{"compound": "Y2FeMoO6", "space_group": "P21/c", "method": "r2SCAN+U", "mean atomic volume [Å³/atom]": 12}